{"compound": "Mg4Cd2Y3Ag3", "space_group": "Imm2", "method": "DFT-LDA", "remark": "doubtful: it includes the strain energy of another functional's geometry", "formation energy referenced to the F-43m phases of Mg2YAg and Cd2YAg [meV atom⁻¹]": 3.341}